When B11 ZrAg is calculated with PET-OMAD-S (machine-learned potential), the formation energy is -0.1 eV atom⁻¹.

When Nb at the Ti position (NbTi) in TiAl (#164) (on 1 of 18 sublattice sites) is calculated with GGA-PBE, the a is 2.957 Å, the cell parameter along the c axis is 8.947 Å, the doped-site bond distance d_avg, averaged over the 12 nearest neighbours is 2.902 Å and the change in cell volume per atom is 0.208 %.

We ran SevenNet-0 (machine-learned potential) on the (010) facet of Zn₂SiO₄ (#55) (14.1 Å thick film) and found that its E_surf is 0.8 J/m^2.

Experiment gives undoped ZnGeN2 (Pna21) a band gap of 3.2 eV. When Si substituting for N (next to 1 Ge and 3 Zn) in ZnGeN2 (R3m) (under -0.8% of biaxial strain in the (0001) plane (on the ordered crystal's own axes), 1 in 14) is calculated with HSE (remark: doubtful: the moment doesn't fit the electron count, so bands are partly filled on this k-mesh), the theoretical width of the largest electronic gap close to EF is 0.954 eV, the theoretical energy of the lowest unoccupied state relative to the highest occupied state is 0.000 eV, the total spin magnetic moment of the cell is 1.25 μB and the highest spin moment of any atom is 0.258 μB.